Relaxed structures from a DFT study of these cases:
- a Ga vacancy with added 3 H near the interface of Al2O3 on As-terminated In0.5Ga0.5As(001)
- a Ga vacancy near the interface of Al2O3 on As-terminated In0.5Ga0.5As(001)

They can include metastable forms and reference structures, such as a clean host or a free molecule. Learned potentials proposed many of the starting structures, and made any amorphous part.

A periodic cell (Al58As56Ga23H7In24O81), relaxed in r2SCAN:
249
Lattice="11.849 0 0 0 11.7451 0 -0.5169 -0.4714 31.2563" pbc="T T T"
As 0.936 0.745 0.222
As 7.949 2.077 0.237
As 4.142 4.71 0.197
As 8.123 7.744 0.254
As 10.655 4.843 0.395
H 5.249 5.735 0.387
As 0.677 6.511 0.48
As 3.479 9.366 0.637
As 9.608 9.705 0.628
In 5.803 8.725 1.549
In 11.811 2.766 1.557
Ga 2.658 11.481 1.601
Ga 8.529 0.011 1.732
In 5.73 2.95 1.676
Ga 2.63 5.725 1.884
Ga 9.015 5.947 1.856
In 11.702 8.619 1.87
As 4.117 1.317 3.005
As 10.091 1.391 3.097
As 7.397 4.424 3.105
As 4.193 7.192 3.168
As 7.265 10.181 3.198
As 1.43 4.131 3.282
As 1.403 10.139 3.295
As 10.15 7.297 3.506
In 5.673 -0.069 4.627
Ga 8.701 2.836 4.563
Ga 2.863 2.746 4.657
In 5.726 5.728 4.682
Ga 2.819 8.641 4.657
In 11.594 11.627 4.656
In 11.737 5.656 4.764
Ga 8.664 8.764 4.755
As 1.429 1.322 6.092
As 7.338 1.37 6.072
As 10.041 4.236 6.136
As 7.298 7.239 6.146
As 4.144 10.151 6.112
As 4.185 4.213 6.159
As 1.466 7.197 6.162
As 10.046 10.192 6.196
Ga 8.679 -0.08 7.6
In 5.785 2.782 7.64
In 11.68 2.782 7.584
Ga 2.814 5.717 7.59
Ga 8.694 5.761 7.569
In 5.737 8.717 7.631
In 11.67 8.665 7.609
Ga 2.773 11.605 7.552
As 4.172 1.26 9.048
As 1.431 4.264 9.049
As 1.405 10.2 9.034
As 10.068 1.343 9.067
As 7.369 4.303 9.072
As 4.141 7.204 9.058
As 10.042 7.205 9.072
As 7.349 10.187 9.088
Ga 2.781 2.729 10.442
Ga 2.803 8.752 10.446
Ga 8.738 2.829 10.528
In 11.619 5.677 10.506
In 5.778 5.796 10.526
In 5.773 -0.136 10.618
In 11.655 -0.118 10.556
Ga 8.695 8.708 10.568
As 1.237 7.411 11.794
As 4.323 4.055 11.851
As 1.407 1.388 11.989
As 7.385 1.407 12.031
As 7.305 7.253 12.045
As 4.2 10.056 12.002
As 10.076 10.175 12.047
As 10.094 4.219 12.061
H 3.394 4.902 12.681
H 2.169 6.614 12.671
Ga 2.796 -0.166 13.31
Ga 8.656 5.711 13.415
Ga 8.747 -0.04 13.493
In -0.168 2.767 13.6
In 5.84 2.8 13.629
In -0.207 8.711 13.565
In 5.649 8.55 13.684
As 4.125 1.234 14.824
H 2.18 4.933 14.807
As 3.8 6.989 14.792
As 9.981 7.125 14.886
As 7.393 10.225 14.868
As 1.46 10.25 14.854
As 7.309 4.449 15.083
As 10.121 1.323 15.154
As 1.203 3.99 15.498
Ga 2.934 8.787 16.227
Ga 8.76 8.761 16.324
In 5.648 -0.234 16.367
Ga 8.684 2.927 16.468
In 5.393 5.784 16.491
Ga 2.808 2.36 16.586
In 11.465 5.821 16.61
In -0.088 11.493 16.646
As 0.78 7.992 17.517
As 6.568 7.956 17.52
H 8.429 0.322 17.734
As 7.319 1.357 17.766
As 4.572 3.526 17.789
As 2.139 0.418 17.886
As 10.627 9.444 17.931
As 4.679 9.598 17.884
As 9.944 4.49 18.288
H 1.079 7.702 18.976
Al 3.004 3.967 19.452
O 9.609 -0.243 19.749
O 1.397 4.671 19.757
O 6.866 5.899 19.841
Al -0.173 3.749 19.873
Al 6.911 7.845 19.914
O 0.002 1.961 19.968
Al 8.617 5.707 19.991
Al 1.576 1.053 20.124
Al 7.469 1.747 20.193
O 6.943 9.614 20.197
O 4.522 0.375 20.322
O 8.768 7.482 20.411
Al 10.404 1.05 20.506
O 9.136 2.333 20.529
Al 8.332 10.67 20.522
O 3.811 5.175 20.574
Al 5.618 10.825 20.605
Al 4.507 1.992 20.749
O 2.737 2.512 20.672
O 6.113 2.809 20.711
O 7.125 0.17 20.945
Al 5.465 5.756 20.892
Al 2.119 5.853 21.047
O 5.445 7.523 21.095
O 1.139 -0.096 21.343
O 2.624 7.529 21.415
O 11.145 3.865 21.6
O 8.738 4.958 21.618
O 0.376 6.397 21.607
Al 9.846 8.247 21.665
O -0.307 8.9 21.859
O 9.13 9.873 21.887
Al 9.336 3.323 22.025
Al 4.136 8.328 22.013
O 4.726 10.045 22.008
O 10.495 0.742 22.288
O 6.237 5.138 22.419
Al 1.075 7.854 22.404
Al 0.651 10.403 22.399
O 4.421 2.669 22.495
Al 6.185 3.336 22.465
O 1.982 4.771 22.505
Al 0.182 4.994 22.636
O 7.798 2.553 22.654
Al 2.712 3.201 22.724
Al 7.926 5.906 22.928
O 9.294 7.164 22.995
O 1.932 9.395 23.051
Al 9.737 10.856 23.224
Al 11.415 1.846 23.341
O 1.241 2.429 23.306
Al 4.794 10.982 23.572
O 10.101 2.999 23.684
O 4.104 7.721 23.718
O 5.892 0.748 23.75
O 11.407 10.732 23.838
O 8.47 0.023 24.015
Al 7.474 1.481 24.02
O 3.533 0.519 24.111
O 1.236 7.287 24.101
O 7.096 7.069 24.229
O 6.118 3.152 24.317
O 11.441 5.17 24.322
Al 4.636 1.945 24.429
O 8.314 4.859 24.391
O 6.134 10.005 24.363
O 9.06 9.439 24.537
O 3.227 3.301 24.61
Al 8.816 7.719 24.628
Al 2.587 8.561 24.569
Al 5.4 7.188 24.781
O 3.769 9.971 24.849
Al 9.957 4.296 24.905
O -0.027 1.406 25.022
Al 7.714 10.445 24.958
Al 6.682 4.627 25.109
Al 1.533 2.399 25.203
O 5.123 5.483 25.266
Al 0.829 6.057 25.331
Al -0.127 -0.281 25.411
Al 3.022 -0.293 25.667
O 7.902 1.664 25.812
Al 3.612 4.614 25.802
O 2.495 5.906 25.943
O 1.361 10.742 25.943
O 9.578 6.961 25.962
Al 5.318 9.851 25.986
O 0.99 3.706 26.227
O 2.46 1.308 26.278
O 4.943 1.969 26.259
O 5.332 8.092 26.314
O 2.244 8.438 26.328
O 10.321 0.036 26.489
O 9.865 3.455 26.453
Al 9.532 1.664 26.604
O 7.107 10.259 26.595
Al 6.558 2.326 26.763
O 6.824 4.089 26.755
O 0.31 6.694 26.914
O 4.417 11.114 26.876
Al 10.601 7.541 27.238
O 11.154 9.241 27.264
Al 1.147 9.553 27.346
O 3.52 3.853 27.446
Al 3.507 2.033 27.531
Al 2.161 6.98 27.477
Al 1.113 3.659 27.97
Al 5.219 7.618 28.047
Al 10.627 10.812 27.993
Al 9.701 3.705 28.305
Al 6.765 4.843 28.348
O 3.848 6.526 28.252
Al 7.69 10.018 28.258
O 9.385 1.929 28.376
O 6.903 2.018 28.428
O 6.601 6.578 28.422
O 8.405 8.465 28.371
O 0.467 11.122 28.379
O 1.854 2.13 28.61
Al 4.754 11.217 28.642
O 11.363 4.106 28.676
O 1.698 5.289 28.698
O 1.779 8.438 28.667
O 9.051 11.111 28.721
O 8.473 4.909 28.762
O 10.347 6.758 28.832
O 4.711 9.157 28.78
O 4.456 1.336 28.9
Al 3.628 4.888 28.971
O 6.548 11.172 29.014
Al 8.448 6.858 29.09
Al 8.006 0.805 29.207
O 5.431 4.095 29.214
O 2.977 11.035 29.178
Al 1.556 0.458 29.344
Al -0.072 5.737 29.331
Al 3.067 9.273 29.583
Al 5.673 2.352 29.699
H 9.516 9.429 30.455

A periodic cell (Al58As56Ga23H7In24O81, charge +1, net moment 1 μB), relaxed in r2SCAN:
249
Lattice="11.849 0 0 0 11.7451 0 -0.5169 -0.4714 31.2563" pbc="T T T"
As 0.931 0.721 0.233
As 4.152 4.707 0.215
As 7.964 2.061 0.252
As 8.138 7.741 0.259
As 10.674 4.848 0.412
H 5.262 5.731 0.395
As 0.698 6.514 0.506
As 3.488 9.354 0.647
As 9.626 9.7 0.63
In 5.823 8.727 1.541
In -0.02 2.76 1.556
Ga 2.668 11.473 1.605
Ga 8.548 0.001 1.74
In 5.747 2.943 1.684
Ga 2.649 5.721 1.906
Ga 9.031 5.947 1.866
In 11.715 8.623 1.883
As 4.13 1.311 3.006
As 10.11 1.39 3.096
As 7.416 4.421 3.107
As 4.223 7.196 3.169
As 7.281 10.174 3.202
As 1.447 4.117 3.289
As 1.421 10.138 3.305
As 10.164 7.297 3.514
Ga 8.723 2.835 4.557
In 5.69 11.674 4.621
Ga 2.882 2.735 4.663
In 5.76 5.733 4.686
Ga 2.844 8.636 4.651
In 11.614 11.634 4.654
In 11.76 5.656 4.76
Ga 8.682 8.764 4.76
As 1.448 1.31 6.106
As 7.361 1.367 6.061
As 4.205 4.221 6.148
As 10.066 4.234 6.13
As 4.167 10.142 6.106
As 1.494 7.195 6.154
As 7.336 7.235 6.166
As 10.067 10.197 6.192
Ga 8.699 -0.076 7.59
In 5.809 2.789 7.61
In 11.705 2.791 7.579
Ga 2.84 5.718 7.584
Ga 8.749 5.757 7.581
In 5.755 8.713 7.628
In 11.702 8.674 7.587
Ga 2.789 11.572 7.553
As 4.185 1.264 9.002
As 1.443 4.285 9.042
As 10.09 1.347 9.055
As 7.391 4.304 9.051
As 4.149 7.217 9.057
As 10.117 7.214 9.084
As 1.422 10.169 9.061
As 7.37 10.19 9.075
Ga 2.798 2.729 10.387
In -0.174 -0.115 10.539
Ga 8.765 2.845 10.496
In 5.798 5.8 10.489
Ga 2.772 8.68 10.511
Ga 8.745 8.719 10.527
In 5.773 -0.119 10.566
In -0.091 5.766 10.58
As 4.333 4.05 11.797
As 1.418 1.418 11.963
As 7.389 1.415 11.978
As 10.117 4.268 12.003
As 1.51 7.233 12.045
As 7.35 7.266 11.985
As 4.18 10.102 11.959
As 10.118 10.162 12.038
H 3.358 4.883 12.586
Ga 2.777 -0.144 13.287
Ga 8.734 -0.038 13.428
Ga 8.675 5.724 13.37
In -0.166 2.823 13.536
In -0.147 8.618 13.494
In 5.689 8.611 13.539
In 5.851 2.813 13.576
As 3.882 6.878 14.426
As 4.154 1.216 14.78
H 2.194 4.894 14.793
As 7.371 10.24 14.822
As 1.34 10.328 14.809
As 9.98 7.14 14.867
As 10.012 1.447 15.043
As 7.287 4.497 15.029
H 3.21 7.868 15.368
As 1.177 4.003 15.491
Ga 8.679 8.736 16.257
In 5.725 -0.168 16.355
In 5.306 5.763 16.374
In 11.451 -0.218 16.464
Ga 2.819 2.341 16.477
Ga 8.652 3.024 16.456
In 11.496 5.909 16.615
Ga 2.511 9.882 16.94
As 6.459 7.928 17.486
H 8.467 0.419 17.732
As 4.531 3.553 17.697
As 0.64 8.193 17.656
As 1.84 0.438 17.776
As 7.338 1.435 17.772
As 10.409 9.535 17.902
As 4.765 9.713 17.976
As 9.982 4.534 18.285
H 0.778 7.883 19.136
Al 3.013 3.963 19.419
O 9.584 -0.197 19.768
O 1.406 4.672 19.753
O 6.875 5.885 19.817
O 0.014 1.963 19.946
Al -0.159 3.754 19.888
Al 6.911 7.823 19.899
Al 8.627 5.7 19.998
Al 1.579 1.028 20.103
Al 7.451 1.748 20.223
O 6.96 9.587 20.174
O 4.463 0.325 20.332
O 2.756 2.444 20.448
O 8.77 7.475 20.396
Al 10.402 1.081 20.516
O 9.123 2.358 20.533
Al 8.323 10.669 20.512
O 3.816 5.155 20.552
Al 5.591 10.782 20.56
O 6.048 2.768 20.722
Al 4.452 1.931 20.799
O 7.087 0.15 20.91
Al 5.469 5.738 20.871
Al 2.129 5.838 21.042
O 5.446 7.504 21.075
O 1.143 -0.118 21.314
O 2.63 7.516 21.402
O 11.154 3.85 21.616
O 8.736 4.96 21.627
O 0.378 6.386 21.597
Al 9.836 8.243 21.662
O -0.309 8.89 21.837
O 9.13 9.875 21.875
Al 9.323 3.326 22.042
Al 4.143 8.307 22.013
O 4.737 10.018 22.005
O 10.508 0.771 22.291
O 6.223 5.123 22.402
Al 1.078 7.851 22.387
Al 0.647 10.395 22.386
O 4.336 2.678 22.494
Al 6.142 3.324 22.468
O 1.985 4.788 22.523
O 7.771 2.551 22.64
Al 0.174 5.002 22.647
Al 2.72 3.283 22.936
Al 7.906 5.902 22.936
O 9.285 7.16 22.99
O 1.933 9.391 23.035
Al 9.73 10.848 23.22
Al 11.407 1.87 23.363
O 1.242 2.451 23.37
Al 4.791 10.97 23.565
O 5.879 0.756 23.721
O 10.082 3.013 23.702
O 4.101 7.703 23.717
O 11.401 10.72 23.82
O 8.465 0.021 24.004
Al 7.466 1.475 24.013
O 3.533 0.508 24.136
O 1.228 7.295 24.088
O 7.087 7.076 24.215
O 6.082 3.149 24.311
O 11.44 5.17 24.335
O 8.289 4.854 24.399
O 6.135 10.021 24.371
Al 4.639 1.916 24.476
O 9.059 9.438 24.528
Al 8.812 7.716 24.625
Al 2.582 8.56 24.567
O 3.242 3.305 24.692
Al 5.397 7.183 24.786
O 3.768 9.956 24.847
Al 9.942 4.314 24.928
O -0.056 1.379 25.033
Al 7.718 10.445 24.965
Al 6.667 4.603 25.128
Al 1.49 2.356 25.279
O 5.121 5.482 25.291
Al 0.805 6.1 25.332
Al -0.147 -0.316 25.408
Al 3.019 -0.319 25.683
O 7.893 1.657 25.806
Al 3.618 4.627 25.868
O 9.579 6.944 25.95
O 1.35 10.719 25.932
O 2.458 5.88 25.952
Al 5.323 9.841 25.991
O 2.459 1.276 26.312
O 4.949 1.94 26.286
O 0.958 3.653 26.288
O 5.334 8.084 26.318
O 2.238 8.417 26.326
O 10.3 0.011 26.487
O 9.849 3.451 26.464
Al 9.529 1.654 26.602
O 7.115 10.244 26.599
Al 6.562 2.3 26.791
O 6.81 4.065 26.771
O 0.29 6.704 26.919
O 4.415 11.09 26.887
Al 10.571 7.538 27.256
O 11.145 9.233 27.265
Al 1.139 9.533 27.346
O 3.522 3.836 27.483
Al 2.139 6.961 27.493
Al 3.502 2.014 27.567
Al 1.097 3.637 28.02
Al 10.627 10.803 27.999
Al 5.209 7.601 28.05
O 3.84 6.501 28.245
Al 9.693 3.686 28.318
O 8.429 8.435 28.345
Al 7.7 9.991 28.261
O 9.386 1.907 28.375
Al 6.759 4.829 28.364
O 6.593 6.566 28.432
O 0.468 11.112 28.375
O 6.908 1.992 28.451
O 1.861 2.113 28.644
O 11.349 4.083 28.716
O 1.682 5.281 28.717
O 1.773 8.425 28.669
O 9.055 11.086 28.737
Al 4.756 11.191 28.656
O 8.466 4.892 28.774
O 10.342 6.737 28.847
O 4.704 9.135 28.789
O 4.463 1.312 28.921
Al 3.624 4.876 29.001
O 6.553 11.139 29.022
Al 8.446 6.84 29.103
Al 8.009 0.775 29.223
O 5.435 4.075 29.236
O 2.976 11.016 29.188
Al 1.554 0.434 29.36
Al -0.09 5.718 29.37
Al 3.06 9.254 29.591
Al 5.677 2.332 29.722
H 9.539 9.42 30.458

A periodic cell (Al58As56Ga23H7In24O81), relaxed in r2SCAN:
249
Lattice="11.849 0 0 0 11.7451 0 -0.5169 -0.4714 31.2563" pbc="T T T"
As 0.936 0.74 0.223
As 7.951 2.075 0.239
As 4.143 4.708 0.2
As 8.128 7.745 0.253
As 10.666 4.844 0.396
H 5.252 5.733 0.385
As 0.686 6.515 0.489
As 3.481 9.363 0.634
As 9.615 9.705 0.629
In 5.806 8.727 1.55
In 11.822 2.766 1.558
Ga 2.664 11.479 1.6
Ga 8.539 0.011 1.737
In 5.735 2.946 1.684
Ga 2.636 5.725 1.894
Ga 9.02 5.945 1.854
In 11.706 8.621 1.881
As 4.123 1.312 3.008
As 10.102 1.393 3.097
As 7.405 4.422 3.106
As 4.201 7.194 3.171
As 7.272 10.18 3.197
As 1.437 4.128 3.287
As 1.412 10.141 3.298
As 10.154 7.29 3.506
Ga 8.713 2.835 4.568
In 5.68 11.672 4.633
Ga 2.874 2.746 4.664
In 5.728 5.721 4.682
Ga 2.83 8.647 4.664
In 11.606 11.631 4.658
In 11.738 5.649 4.772
Ga 8.67 8.759 4.754
As 1.442 1.32 6.096
As 7.348 1.368 6.07
As 7.302 7.234 6.139
As 4.154 10.153 6.127
As 4.193 4.212 6.166
As 10.046 4.229 6.151
As 1.476 7.194 6.155
As 10.055 10.191 6.189
Ga 8.692 -0.081 7.596
In 5.799 2.777 7.645
In 11.707 2.786 7.596
Ga 2.813 5.719 7.598
Ga 8.679 5.752 7.575
In 5.742 8.699 7.636
In 11.684 8.666 7.595
Ga 2.793 11.624 7.571
As 10.046 7.204 9.047
As 1.422 10.191 9.028
As 4.173 1.298 9.073
As 10.087 1.336 9.063
As 1.465 4.249 9.064
As 7.357 4.303 9.093
As 4.178 7.166 9.064
As 7.358 10.18 9.077
Ga 2.821 8.716 10.41
Ga 8.742 2.819 10.511
In 11.619 5.666 10.463
Ga 8.702 8.694 10.543
In -0.168 -0.119 10.55
In 5.786 -0.119 10.585
Ga 2.917 2.849 10.553
In 5.659 5.629 10.618
As 1.224 7.406 11.759
As 1.44 1.398 11.96
As 7.375 1.421 12.023
As 10.102 4.217 12.047
As 7.307 7.191 11.969
As 4.188 10.07 11.967
As 10.076 10.175 12.029
As 3.99 4.356 12.144
H 2.128 6.48 12.53
Ga 2.799 -0.15 13.302
In 5.709 2.892 13.437
Ga 8.655 5.706 13.398
Ga 8.76 -0.015 13.466
In -0.22 8.691 13.537
In 5.791 8.659 13.532
In -0.143 2.756 13.561
H 3.194 6.589 14.035
As 4.159 1.236 14.787
H 2.196 4.835 14.768
As 1.424 10.264 14.822
As 9.984 7.109 14.877
As 7.435 10.251 14.871
As 7.301 4.377 15.015
As 10.132 1.332 15.129
As 4.091 7.24 15.053
As 1.203 3.96 15.498
In 5.66 -0.222 16.342
Ga 8.772 8.745 16.31
Ga 2.83 8.94 16.338
Ga 8.676 2.901 16.43
Ga 2.81 2.306 16.544
In -0.115 -0.247 16.625
In 5.545 5.642 16.59
In 11.46 5.796 16.596
As 6.563 7.947 17.508
As 0.746 7.985 17.532
H 8.444 0.313 17.734
As 7.33 1.344 17.765
As 4.556 3.452 17.803
As 2.12 0.391 17.879
As 10.61 9.451 17.933
As 4.667 9.636 17.893
As 9.935 4.484 18.284
H 1.063 7.716 18.99
Al 2.994 3.96 19.454
O 9.608 -0.241 19.749
O 1.391 4.673 19.751
O 6.862 5.897 19.832
Al -0.18 3.751 19.871
Al 6.909 7.846 19.907
O 0 1.963 19.96
Al 8.615 5.707 19.99
Al 1.572 1.052 20.118
Al 7.468 1.746 20.195
O 6.939 9.619 20.178
O 4.522 0.374 20.32
O 8.76 7.484 20.408
Al 10.404 1.052 20.507
O 9.135 2.335 20.53
Al 8.33 10.67 20.518
O 3.808 5.178 20.557
Al 5.619 10.83 20.611
Al 4.502 1.993 20.743
O 2.731 2.504 20.652
O 6.112 2.807 20.709
O 7.125 0.169 20.95
Al 5.463 5.757 20.887
Al 2.117 5.854 21.042
O 5.443 7.525 21.086
O 1.131 -0.095 21.338
O 2.623 7.531 21.407
O 11.142 3.866 21.598
O 8.732 4.959 21.617
O 0.375 6.396 21.603
Al 9.84 8.246 21.663
O -0.312 8.9 21.852
O 9.123 9.872 21.884
Al 9.332 3.324 22.027
Al 4.134 8.33 22.01
O 4.728 10.046 22.008
O 10.493 0.744 22.288
O 6.231 5.139 22.412
Al 1.073 7.857 22.397
Al 0.645 10.405 22.395
O 4.412 2.675 22.486
Al 6.179 3.336 22.463
O 1.984 4.774 22.499
Al 0.182 4.993 22.635
O 7.794 2.555 22.654
Al 2.712 3.209 22.748
Al 7.919 5.906 22.929
O 9.289 7.164 22.992
O 1.93 9.398 23.043
Al 9.73 10.852 23.225
Al 11.411 1.847 23.343
O 1.235 2.437 23.311
Al 4.791 10.983 23.573
O 5.887 0.751 23.746
O 10.099 3.002 23.685
O 4.101 7.72 23.714
O 11.4 10.727 23.834
O 8.466 0.024 24.015
Al 7.47 1.482 24.02
O 3.53 0.521 24.112
O 1.233 7.293 24.093
O 7.091 7.071 24.224
O 6.11 3.154 24.313
O 11.44 5.172 24.32
Al 4.635 1.944 24.435
O 8.308 4.859 24.391
O 6.131 10.01 24.365
O 9.055 9.44 24.532
O 3.225 3.301 24.613
Al 8.812 7.719 24.627
Al 2.582 8.565 24.567
Al 5.395 7.187 24.779
O 3.765 9.971 24.846
Al 9.954 4.299 24.908
O -0.03 1.398 25.019
Al 7.711 10.447 24.961
Al 6.677 4.623 25.113
Al 1.524 2.393 25.21
O 5.119 5.482 25.266
Al 0.821 6.071 25.325
Al -0.134 -0.288 25.41
Al 3.019 -0.295 25.669
O 7.895 1.664 25.812
Al 3.607 4.615 25.807
O 2.484 5.902 25.938
O 1.357 10.738 25.937
O 9.575 6.959 25.958
Al 5.316 9.849 25.987
O 0.981 3.695 26.233
O 2.458 1.305 26.281
O 4.94 1.969 26.261
O 5.328 8.09 26.311
O 2.241 8.435 26.325
O 10.314 0.034 26.487
O 9.859 3.454 26.454
Al 9.525 1.664 26.606
O 7.106 10.254 26.596
Al 6.553 2.323 26.771
O 6.819 4.087 26.758
O 0.302 6.701 26.906
O 4.415 11.114 26.874
Al 10.592 7.542 27.242
O 11.149 9.242 27.262
Al 1.143 9.551 27.345
O 3.514 3.852 27.448
Al 3.5 2.032 27.537
Al 2.15 6.976 27.478
Al 1.107 3.658 27.974
Al 5.212 7.615 28.045
Al 10.624 10.813 27.994
O 3.841 6.522 28.247
Al 9.695 3.703 28.31
Al 7.689 10.012 28.26
O 9.381 1.927 28.377
O 6.899 2.014 28.433
Al 6.76 4.843 28.351
O 6.595 6.579 28.421
O 8.41 8.459 28.362
O 0.464 11.123 28.374
O 1.852 2.129 28.612
Al 4.751 11.214 28.642
O 11.358 4.101 28.68
O 1.689 5.291 28.696
O 1.774 8.437 28.664
O 9.048 11.108 28.722
O 8.467 4.908 28.763
O 10.345 6.753 28.834
O 4.705 9.155 28.775
O 4.454 1.334 28.901
Al 3.623 4.887 28.975
O 6.545 11.165 29.014
Al 8.446 6.857 29.095
Al 8.001 0.799 29.213
O 5.427 4.093 29.214
O 2.973 11.032 29.173
Al 1.552 0.456 29.346
Al -0.082 5.729 29.348
Al 3.062 9.271 29.582
Al 5.669 2.351 29.707
H 9.532 9.426 30.458
